DFT results

- tetragonal TiNbRu2 (110) in P4/mmm, No. 123, 8.6 Å thick film: DFT (PBEsol) work function φ 4.5 eV
- hexagonal PtAu (11-20) in P-6m2, No. 187, 9.7 Å thick film: DFT (PBEsol) work function φ 5.3 eV
- tetragonal ZrCuSi2 (100) in P4/nmm, No. 129, 3.7 Å thick film: RPBE work function φ 4.5 eV
- tetragonal CoRuAl2 (110) in P4/mmm, No. 123, 4.1 Å thick film: DFT (PBEsol) work function φ 4.8 eV
- Zr3Te4S2, freestanding sheet: DFT (PBE) work function φ 5.0 eV
- Fe2P-type Pd2Ge (10-10), 17.3 Å thick film: DFT (PBEsol) work function φ 4.8 eV
- monoclinic Ni3Al4 (110) in C2/m, No. 12, 10.8 Å thick film: DFT (PBE) work function φ 4.4 eV
- full-Heusler TiFe2Sn (110), 8.4 Å thick film: DFT (PBE) (remark: doubtful) work function φ 4.3 eV